Computed values

Crystal & Symmetry & System & Functional & Remark & Integrated spin magnetization in the atom's Voronoi volume [electrons] \\
\hline
HfO2 & Pca21 & Y on Hf's site next to interstitial H, charge +1, spin 1/2, about C1 symmetry, nucleus: Hf with 7 O at 2.03 to 2.31 Å, 4.53 Å from the atom with the most spin & DD-PBE0 on HSE06 geometries & the electron may be partly the host's own & 0.002 \\